compound  space group  system  method  remark  result  measured
orthorhombic Ga₂O₄Sn  Ama2, no. 40  -  DFT (PBE)  doubtful: it includes the strain energy of another functional's geometry  formation energy -1.59 eV/atom  -
cubic CoMoW₂  Fm3̄m, no. 225  -  DFT (PBEsol)  -  magnetization M 0.36 μB per atom  -
orthorhombic MnNi₂P₂Sc  Pmn2₁, no. 31  -  SevenNet-0 (machine-learned potential)  -  formation energy -0.90 eV/atom  -
orthorhombic ordered V₂Ga₀.₅Al₀.₅B₂  Cmmm, no. 65  -  MACE-MPA-0 (machine-learned potential)  without LO-TO splitting  top zone-centre optical mode 872 1/cm  -
tetragonal CaO₆PbSn₂  P4/mmm, no. 123  P = 8 GPa  DFT (PBEsol)  -  volume per atom 12.7 Å³ per atom  -
rhombohedral C₇HfTa₄W₂  R3m, no. 160  under biaxial strain of +0.75% in the (0001) plane  DFT (PBEsol)  -  DOS near E_F (about ±0.4 eV) 0.338 states/eV per atom; energy difference ΔE with respect to the unstrained lattice 2.088 meV/atom; average in-plane stress (tensile positive) 4.372 GPa  -
rhombohedral BInP₂  R3m, no. 160  -  PET-OMAD-S (machine-learned potential)  without LO-TO splitting  top zone-centre optical mode 700 1/cm  -
cubic H₃KMg  Pm3̄m, no. 221  under biaxial strain of -0.75% in the (001) plane  HSEsol  -  theoretical direct band gap 5.881 eV  -
fluorite TiO2  Fm-3m  -  WC  doubtful: it includes the strain energy of another functional's geometry  formation energy -2.86 eV/atom  TiO2 (phase not stated): formation enthalpy = -944 kJ/mol (298 K)
cubic ordered Cd₀.₅Zn₀.₅S  F4̄3m, no. 216  -  Stillinger-Weber (force field)  -  volume per atom 22.2 Å³ per atom  -
monoclinic Fe₄MnNi₁₁  Cm, no. 8  -  AM05  doubtful: it includes the strain energy of another functional's geometry  formation energy -0.02 eV/atom  -
cubic AlH₄Li  P4̄3m, no. 215  under biaxial strain of -0.75% in the (110) plane  DFT (PBEsol)  -  theoretical band gap E_g 3.58 eV  -
Zr3Co3GeSi2  P-6  -  SevenNet-l3i5 (machine-learned potential)  -  K_0 165 GPa  -
HfSe2  -  sheet  HSE06@PBE  -  theoretical direct band gap 2.366 eV  -
monoclinic ordered Zr₀.₅Ti₀.₅O₂  Pc, no. 7  +1.5% uniaxial strain parallel to [100]  DFT (PBE)  doubtful  harmonic average of the effective mass of holes over crystal directions 2.741 m_e  -
B2 AlNi  Pm3̄m, no. 221  -  DFT (PBE)  -  aggregate compressional wave velocity V_P 6.590 km s⁻¹; shear sound speed (polycrystalline) 3.496 km s⁻¹; Debye temperature from elastic constants 506.6 K  -